Li$_{2}$Cu$_{2}$TeO$_{6}$ [#12]
functional: r2SCAN
phonon cut-off frequency ν$_{max}$: 712 cm-1
frequency of the uppermost LO branch as q → 0: 708 cm-1
mean phonon frequency: 361 cm-1
Debye temperature from the mean phonon frequency: 692 K
largest phonon band gap: 0 cm-1
ZPVE: 67.1 meV/atom